Compound & Case & Functional & Remark & TS energy vs. gas-phase reactant [eV] \\
\hline
bond-breaking step Mo(CH$_2$CHCH$_2$)$_4$* → Mo(CH$_2$CHCH$_2$)$_3$(CH$_2$CHCH)* + hydrogen adatom on molybdenum (110) with a preadsorbed CO density of 9.1 nm⁻² & simulation cell of 1.75 nm² in the surface plane & RPBE//rev-vdW-DF2 & a lower path may have been missed & 2.70 \\